Computed values

When NiFe2Co (space group P-6m2) is calculated with revPBE, the net magnetization is 1.85 μ_B/atom.
When InGaN2 (space group P3m1) is calculated with PBEsol, the mean atomic volume is 13.4 Å³/atom.